Simulation summary

Compound, Symmetry, Functional, Volume [Å³ per atom]
CoNi2InSb, "P3m1, trigonal", r²SCAN, 15.3
Sc4Ag2CuAl, "R-3m, rhombohedral", PET-OMat-S (machine-learned potential), 19.4
Al2Ga2NAs3, "P3m1, trigonal", GFN1-xTB (tight binding), 20.1
KLaAs, "Imm2, orthorhombic", PET-MAD-S 1.6 (machine-learned potential), 30.8